HSE06 on r²SCAN geometries gives an In atom (with a share of the trapped electrons; neighbours O at 2.13, 2.28, 2.32 and 2.37 Å; nearest metal Ga at 2.81 Å; 1.89 Å from the defect) at an O vacancy (charge 0; the missing O was bonded to 2 In and 1 Ga; nearest metals Ga at 1.6 Å, In at 1.9 Å, In at 2.6 Å, Zn at 2.7 Å and Zn at 2.9 Å) in a-InGaZnO (In:Ga:Zn = 2:1:1) (remark: such values missed their lab check, which had only other elements; a learned potential made the glass; the sign means little, as η is near 1) a ¹¹⁵In quadrupolar coupling constant C_Q of -373 MHz and a quadrupolar asymmetry parameter ηQ of 0.96.
LAK on r²SCAN geometries predicts that an In atom (bonded to 4 O at 2.00 to 2.14 Å) in low-density a-InGaZnO4 (ρ = 5.24 g/cm³) (defect-free, quenched sample 7) (remark: such values missed their lab check, which had only other elements; a learned potential made the glass) has a ¹¹⁵In quadrupolar coupling constant C_Q of 283 MHz.
LAK on r²SCAN geometries predicts that an In atom (bonded to 5 O; to 6 O without the defect; 2.10 Å from the defect) at an O vacancy (charge 0; the missing O was bonded to 3 In; nearest metals In at 1.8 Å, In at 1.8 Å, In at 2.1 Å, Ga at 3.6 Å and Zn at 3.7 Å) in a-InGaZnO (In:Ga:Zn = 3:1:2) (remark: such values missed their lab check, which had only other elements; a learned potential made the glass) has a ¹¹⁵In quadrupolar coupling constant C_Q of -163 MHz.
r2SCAN gives an In atom (bonded to 5 O; 3.92 Å from the defect) at an O vacancy (charge 0; the missing O was bonded to 1 In, 2 Ga and 1 Zn; nearest metals Ga at 1.5 Å, In at 1.9 Å, Zn at 2.0 Å, Ga at 2.4 Å and In at 3.2 Å) in a-InGaZnO (In:Ga:Zn = 2:1:3) (remark: such values missed their lab check, which had only other elements; a learned potential made the glass) a ¹¹⁵In quadrupolar coupling constant C_Q of 297 MHz and a quadrupolar asymmetry parameter ηQ of 0.69.
LAK on r²SCAN geometries predicts that an In atom (bonded to 5 O; 2.38 Å from the defect) at an O vacancy (charge +2; the missing O was bonded to 3 In; nearest metals In at 2.3 Å, In at 2.4 Å, In at 2.7 Å, Ga at 3.0 Å and Zn at 3.1 Å) in a-InGaZnO (In:Ga:Zn = 4:2:3) (remark: such values missed their lab check, which had only other elements; a learned potential made the glass; includes a lasting rearrangement of the glass) has a ¹¹⁵In quadrupolar coupling constant C_Q of 248 MHz.
HSE06 on r²SCAN geometries predicts that an In atom (bonded to 6 O at 2.05 to 2.39 Å) in amorphous In-Zn mixed oxide with a molar In-to-Zn ratio of 2:1 (defect-free, quenched sample 1) (remark: such values missed their lab check, which had only other elements; a learned potential made the glass) has a ¹¹⁵In quadrupolar coupling constant C_Q of -305 MHz.
HSE06 on r²SCAN geometries predicts that an In atom (bonded to 6 O at 2.07 to 2.25 Å) in amorphous In-Ga mixed oxide with a molar In-to-Ga ratio of 2:1 (defect-free, quenched sample 2) (remark: such values missed their lab check, which had only other elements; a learned potential made the glass) has a ¹¹⁵In quadrupolar coupling constant C_Q of -257 MHz.
r2SCAN predicts that an In atom (bonded to 6 O; 3.97 Å from the defect) at interstitial H (charge -1; as H on metal; nearest metals In at 1.8 Å, In at 1.9 Å, Ga at 2.8 Å, Ga at 3.0 Å and Ga at 3.7 Å) in amorphous In-Ga mixed oxide with a molar In-to-Ga ratio of 3:1 (remark: such values missed their lab check, which had only other elements; a learned potential made the glass; usually not the lowest form at this charge) has a ¹¹⁵In quadrupolar coupling constant C_Q of -143 MHz and a quadrupolar asymmetry parameter ηQ of 0.74.
HSE06 on r²SCAN geometries predicts that an In atom (neighbours O at 2.12, 2.15, 2.16, 2.24, 2.29 and 2.32 Å; nearest metal Ga at 3.02 Å; 2.46 Å from the defect) at interstitial H (charge +1; as a hydroxyl; nearest metals Zn at 2.4 Å, In at 2.5 Å, In at 2.8 Å, Ga at 2.9 Å and Zn at 2.9 Å) in a-InGaZnO (In:Ga:Zn = 1:3:2) (remark: such values missed their lab check, which had only other elements; a learned potential made the glass) has a ¹¹⁵In quadrupolar coupling constant C_Q of 185 MHz and a quadrupolar asymmetry parameter ηQ of 0.87.
HSE06 on r²SCAN geometries predicts that an In atom (bonded to 6 O; to 5 O without the defect; 2.74 Å from the defect) at interstitial H (charge -1; as a hydroxyl; nearest metals In at 2.7 Å, In at 2.7 Å, In at 2.9 Å, In at 3.1 Å and Zn at 3.1 Å) in amorphous In-Zn mixed oxide with a molar In-to-Zn ratio of 1:1 (remark: such values missed their lab check, which had only other elements; a learned potential made the glass; it may ionize in a larger cell; metals trap two of the electrons, and in HSE06 such forms are almost never as stable as charge +1; includes a lasting rearrangement of the glass) has a ¹¹⁵In quadrupolar coupling constant C_Q of -326 MHz.
r2SCAN predicts that an In atom (bonded to 6 O; 3.69 Å from the defect) at an O vacancy holding two H (charge +2; as one H on metal and a hydroxyl; the missing O was bonded to 1 In, 1 Ga and 2 Zn; nearest metals In at 2.0 Å, Zn at 2.2 Å, Zn at 2.4 Å, Ga at 2.6 Å and Zn at 3.5 Å) in a-InGaZnO (In:Ga:Zn = 1:1:2) (remark: such values missed their lab check, which had only other elements; a learned potential made the glass; includes a lasting rearrangement of the glass) has a ¹¹⁵In quadrupolar coupling constant C_Q of 185 MHz and a quadrupolar asymmetry parameter ηQ of 0.86.
LAK on r²SCAN geometries predicts that an In atom (bonded to 4 O; to 5 O without the defect; 2.49 Å from the defect) at an O vacancy (charge +2; the missing O was bonded to 4 In; nearest metals In at 2.1 Å, In at 2.4 Å, In at 2.5 Å, In at 2.6 Å and Zn at 3.7 Å) in a-InGaZnO (In:Ga:Zn = 5:1:3) (remark: such values missed their lab check, which had only other elements; a learned potential made the glass) has a ¹¹⁵In quadrupolar coupling constant C_Q of 305 MHz.
r2SCAN predicts that an In atom (bonded to 6 O; 3.70 Å from the defect) at interstitial H (charge -1; as H on metal; nearest metals In at 1.8 Å, In at 2.1 Å, In at 2.8 Å, In at 2.8 Å and In at 2.8 Å) in a-InGaZnO (In:Ga:Zn = 10:1:1) (remark: such values missed their lab check, which had only other elements; a learned potential made the glass; usually not the lowest form at this charge) has a ¹¹⁵In quadrupolar coupling constant C_Q of 185 MHz and a quadrupolar asymmetry parameter ηQ of 0.69.
LAK on r²SCAN geometries gives an In atom (bonded to 5 O at 2.08 to 2.31 Å) in a-InGaZnO (In:Ga:Zn = 5:1:6) (defect-free, quenched sample 4) (remark: such values missed their lab check, which had only other elements; a learned potential made the glass; the sign means little, as η is near 1) a ¹¹⁵In quadrupolar coupling constant C_Q of -250 MHz.
r2SCAN gives an In atom (with a share of the trapped electrons; neighbours O at 2.09, 2.14, 2.24, 2.31 and 2.59 Å; nearest metal In at 2.82 Å; 3.92 Å from the defect) at interstitial H (charge -1; as a hydroxyl; nearest metals Ga at 2.4 Å, Ga at 2.5 Å, In at 2.6 Å, Ga at 2.7 Å and In at 2.9 Å) in a-InGaZnO (In:Ga:Zn = 1:4:1) (remark: such values missed their lab check, which had only other elements; a learned potential made the glass; metals trap two of the electrons, and in HSE06 such forms are almost never as stable as charge +1; includes a lasting rearrangement of the glass; the sign means little, as η is near 1) a ¹¹⁵In quadrupolar coupling constant C_Q of 171 MHz and a quadrupolar asymmetry parameter ηQ of 0.93.
HSE06 on r²SCAN geometries predicts that an In atom (bonded to 5 O; 3.93 Å from the defect) at an O vacancy holding one H (charge +1; as H on metal; the missing O was bonded to 4 In; nearest metals In at 2.0 Å, In at 2.1 Å, In at 2.2 Å, In at 2.8 Å and In at 3.7 Å) in a-InGaZnO (In:Ga:Zn = 4:1:1) (remark: such values missed their lab check, which had only other elements; a learned potential made the glass) has a ¹¹⁵In quadrupolar coupling constant C_Q of 171 MHz.
r2SCAN gives an In atom (bonded to 5 O at 2.04 to 2.16 Å) (the lower in coupling of 2 such) in amorphous In-Ga oxide (In:Ga = 1:1) (defect-free, quenched sample 4) (remark: such values missed their lab check, which had only other elements; a learned potential made the glass; the sign means little, as η is near 1) a ¹¹⁵In quadrupolar coupling constant C_Q of -178 MHz and a quadrupolar asymmetry parameter ηQ of 0.97.
LAK on r²SCAN geometries predicts that an In atom (bonded to 6 O; 3.14 Å from the defect) at interstitial H (charge -1; as H on metal; nearest metals In at 1.8 Å, Ga at 1.8 Å, In at 3.1 Å, Ga at 3.1 Å and In at 3.4 Å) in a-InGaZnO (In:Ga:Zn = 3:1:1) (remark: such values missed their lab check, which had only other elements; a learned potential made the glass; usually not the lowest form at this charge) has a ¹¹⁵In quadrupolar coupling constant C_Q of -315 MHz.
r2SCAN gives an In atom (bonded to 5 O; to 4 O without the defect; 3.76 Å from the defect) at interstitial H (charge -1; as H on metal; nearest metals Zn at 1.6 Å, In at 2.1 Å, Ga at 2.7 Å, In at 2.8 Å and In at 3.3 Å) in a-InGaZnO (In:Ga:Zn = 2:2:1) (remark: such values missed their lab check, which had only other elements; a learned potential made the glass; usually not the lowest form at this charge; includes a lasting rearrangement of the glass) a ¹¹⁵In quadrupolar coupling constant C_Q of 189 MHz and a quadrupolar asymmetry parameter ηQ of 0.47.
LAK on r²SCAN geometries predicts that an In atom (bonded to 5 O; 3.91 Å from the defect) at an O vacancy (charge 0; the missing O was bonded to 1 In, 1 Ga and 1 Zn; nearest metals Ga at 1.4 Å, Zn at 1.5 Å, In at 2.8 Å, Ga at 3.3 Å and Zn at 3.5 Å) in a-InGaZnO (In:Ga:Zn = 1:1:4) (remark: such values missed their lab check, which had only other elements; a learned potential made the glass; the sign means little, as η is near 1) has a ¹¹⁵In quadrupolar coupling constant C_Q of 139 MHz.